Q: What does r2SCAN+rVV10 give for MgHg4Te5 (I-4m2, #119) (anion: Te)?
A: The ΔE_rxn for hydrolytic decomposition yielding H2Te is -0.59 eV per H₂O.